When Ba2AsI in R-3m is calculated with DFT-r2SCAN, the volume is 42.3 Å³/atom.
We ran r²SCAN+rVV10 on ordered BeGa2.5Al0.5I6 in P21 and found that its magnetic moment is 0.00 μB/atom.
When Ca5Pd2 in C2/c is calculated with DFT-r2SCAN, the density is 3.26 g/cm³, the energy above competing phases is -4 meV/atom, the cohesive energy is 3.14 eV/atom and the states at Fermi level is 0.57 per eV per atom.
We ran r²SCAN+rVV10 on CaP2Zn2 in P-3m1 and found that its magnetic moment is 0.00 μB/atom.
We ran HSE06, with the vacuum from r²SCAN+rVV10 on AsITe(0 0 1) in P21/m and found that its ionisation energy by HSE06 is 5.77 eV and its electron affinity by HSE06 is 4.45 eV.
We ran DFT-HSE06 on GeS4Zn2 in I-42m and found that its theoretical band gap is 3.65 eV.
We ran PBEsol on Si: silicon with 3 B added and 2 Si removed, in charge state −1, structure c62508 and found that its energy from the start is -0.24 eV.
We ran DFT-r2SCAN on Hf2S(0001) in P63/mmc and found that its surface energy is 1.47 J/m2.
We ran r²SCAN+rVV10 on CaHf4C3Bi2 in P-3m1 and found that its density is 11.34 g/cm³, its cohesive energy is 6.52 eV/atom and its states at Fermi level is 0.326 per eV per atom.
We ran DFT-r2SCAN on CaOS26Zn26 in P1 and found that its formation energy is -1.04 eV/atom.
When AuCu3-type Sn3Th in Pm-3m is calculated with DFT-PBE, the magnetic moment is 0.00 μB/atom.
When As2O6Pb in P-31m is calculated with HSE06+D3, the formation energy is -1.34 eV/atom.
We ran r²SCAN+rVV10 on PdSbSc in P4/nmm and found that its volume is 20.0 Å³/atom.
When anti-PbO-type CoSe(0 0 1) is calculated with DFT-r2SCAN, the surface energy is 0.09 J/m2.
We ran DFT-PBE on Cu3Au-type Ir3Zr and found that its density is 17.63 g/cm³, its energy above competing phases is -216 meV/atom, its cohesive energy is 7.79 eV/atom and its states at Fermi level is 0.73 per eV per atom.
When Co2Si2Th(0 0 1) in I4/mmm is calculated with PET-MAD, the adsorption energy of whole N2 by a learned potential, which relaxed the structures is -1.72 eV.
We ran DFT-PBE on TaW(0 0 1) in P4/nmm and found that its surface energy is 3.21 J/m2.
We ran DFT-r2SCAN on Ir3RhSr2 in R-3m and found that its density is 12.45 g/cm³, its cohesive energy is 5.39 eV/atom and its states at Fermi level is 0.74 per eV per atom.
When Ba3NPo in Pm-3m is calculated with r²SCAN+rVV10, the density is 6.32 g/cm³, the energy above competing phases is 85 meV/atom, the cohesive energy is 3.83 eV/atom and the states at Fermi level is 0.48 per eV per atom.
We ran DFT-PBEsol on Ru/Co3/Ru2/Pt2/Pd1 and found that its strain energy of magnet and cap is 1.86 J/m².
We ran DFT-r2SCAN on Br2O2U in Pnma and found that its magnetic moment is 0.00 μB/atom.
We ran DFT-r2SCAN on CaGa2O4 in Cmcm and found that its magnetic moment is 0.00 μB/atom.
We ran DFT-r2SCAN on RbLaCu2Sb2 in P-3m1 and found that its volume is 28.3 Å³/atom.
When ZnTe, doped with 10^20.7 cm⁻³ Li and 10^20.7 cm⁻³ Al, grown at 1000 °C with anion share 0.4 is calculated with HSE (33% exact exchange) defect and phase energies in mass action, the log10 of the solubility per cm³ is 20.85 and the supersaturation is -0.105 eV.